Computed values

G0W0 from r²SCAN predicts that Bi₄O₇ in P1̄ has a calculated minimum direct G0W0 band gap without excitonic effects of 2.51 eV.
r²SCAN+rVV10 gives Cs₂BiHgI₆ in Fm3̄m an atomic volume of 45.6 Å³ per atom.
DFT-r2SCAN predicts that Ge₂Te₃ in C2/m has a formation energy from the elements of -0.04 eV per atom.
r²SCAN, with independent particles gives BaIr₂In₅ in Immm an Im(ñ) of the film at 193 nm of 2.06 and a real part of the film's complex refractive index at 193 nm of 1.33.
DFT-r2SCAN predicts that the (110) Li₄FeSbTe₂O₁₂ surface in P1 (remark: may be polar) has a surface energy σ of 1.20 J/m^2.
r²SCAN+rVV10 predicts that CdInAlTe₄ in I4̄ has a maximum directional lattice thermal conductivity at 300 K from the Boltzmann transport equation with r2SCAN of 2.98 W/(m K).
DFT-r2SCAN gives Sc₂TiO₅ in Cmc2₁ a lattice contribution to the thermal conductivity along a at 300 K (Boltzmann transport, r2SCAN functional) of 9.60 W/(m K), a lattice thermal conductivity along the b axis at 300 K (BTE, r2SCAN) of 7.75 W/(m K), a κL along c at 300 K (r2SCAN-BTE) of 9.47 W/(m K), a phonon mean free path at 50% cumulative lattice thermal conductivity at 300 K (BTE, r2SCAN) of 51.1 nm, a direction-averaged phonon thermal conductivity of the isotopically pure crystal at 300 K from the Boltzmann transport equation with r2SCAN of 8.95 W/(m K) and a four-phonon contribution to the total scattering rate of heat-carrying phonons at 300 K (BTE, r2SCAN) of 7.5 %.
r²SCANh predicts that MgHg2Te3 in Cc has a calculated band gap of 1.11 eV.
DFT-r2SCAN predicts that corundum-type titanium sesquioxide (wavelength: 1240, thickness: 10) (remark: only rough, in a semimetal) has a median-to-maximum ratio of the plasma frequencies along the three principal axes of 1.
r²SCAN+D4 predicts that hexagonal Sb₂Te in P3̄m1 has a ρ of 6.41 g cm⁻³, a formation energy ΔEcp relative to the most competing phases of 7 meV atom⁻¹ and a DOS at the Fermi level of 0.05 per eV per atom.
r²SCAN+U gives BaMo₂(PO₄)₃ in Cc (remark: without LO-TO splitting) a highest phonon wavenumber at q = 0 (without LO–TO splitting) of 1213 cm⁻¹.
r²SCAN+rVV10 with independent particles and HSE06's gap, where absorption reaches 1 per μm predicts that Mg₂TeSe in P4̄m2 has a threshold energy hν for an absorption coefficient of 1 per micron of 3.04 eV.
r²SCAN+DMFT at 600 K with a fixed double counting, paramagnetic, with an assumed rate for phonons predicts that HoFe₂Ge₂ in I4/mmm has an electrical resistivity at 600 K from dynamical mean-field theory of 160 μΩ·cm.
DFT-r2SCAN gives the (10-12) surface of VPtAl in P63/mmc an E_vac − EF of 4.50 eV.
DFT-r2SCAN predicts that the (001) La₃BiO₇ surface in Cmcm has a surface energy σ of 1.04 J/m^2.
DFT-PBEsol gives the (331) Rh₂TaGa surface in Fm3̄m a surface energy σ of 1.78 J/m^2.
DFT-HSE06 predicts that NiV₂Te₂O₁₀ in P1̄ (remark: without scattering by spins) has a lattice thermal conductivity κa at 300 K (Boltzmann transport, HSE06 hybrid functional) of 1.87 W/(m K), a b-axis lattice thermal conductivity at 300 K (HSE06, phonon BTE) of 3.05 W/(m K), a c-axis κl at T = 300 K obtained by solving the BTE at the HSE06 level of 2.87 W/(m K), an average isotopically pure lattice thermal conductivity at 300 K (BTE, HSE06) of 2.62 W/(m K) and a HSE06 BTE lattice thermal conductivity κL in the best-conducting direction at 300 K of 3.11 W/(m K).
Experiment gives Al (Fm-3m) a linear thermal expansion coefficient of 25 10⁻⁶/K. DFT-r2SCAN gives aluminum (Al) an αV/3 at 300 K (r2SCAN, full QHA) of 18.6 ppm/K and a proportion of the positive part of the thermal expansion coefficient α at 300 K cancelled by phonons with Grüneisen parameter γ < 0, from the r2SCAN functional of 0.00 %.
DFT-r2SCAN predicts that ScAuGe in P6₃mc has a formation energy from the elements of -0.79 eV per atom.
DFT-r2SCAN gives B3 magnesium telluride a r2SCAN high-frequency relative permittivity of 4.96.
DFT-r2SCAN predicts that the (102) LaInO surface in P4/nmm has a surface energy σ of 0.64 J/m^2.
DD-r²SCANH with spin-orbit coupling predicts that NaY(SeO₃)₂ in Pna2₁ has a DD-r2SCANH minimum direct gap minus fundamental gap of 0.01 eV.
r²SCAN+U gives magnesium dimolybdate (MgMo₂O₇) in P2/c a formation energy from the elements of -2.15 eV per atom.
AMSET without the carriers' screening of phonons (r²SCAN's bands fitted to HSE06's, with spin-orbit coupling) predicts that Sr₄SeS₃ in C2/m has a μn at 900 K from AMSET of 8 cm² V⁻¹ s⁻¹, an AMSET power factor at 900 K and optimal electron doping of 9.9 μW/(cm K²), a Seebeck coefficient calculated with AMSET at 900 K and an electron concentration of 10¹⁹ cm⁻³ of -436 uV/K, a ZT at optimal n-type doping (T = 900 K, assumed κL) of 0.56, an AMSET electron mobility along the second-best axis at 900 K of 8 cm² V⁻¹ s⁻¹ and a Fröhlich scattering rate for electrons in the pristine material at 900 K of 488.3 per ps.